r²SCANh run on magnesium zinc hafnium nitride (MgZnHf2N4) (C2) (remark: doubtful: it includes the strain energy of another functional's geometry) finished: energy of mixing ΔE_mix (reference states: ZnHfN2 and MgHfN2, both in space group I-42d) = 0.769 meV per atom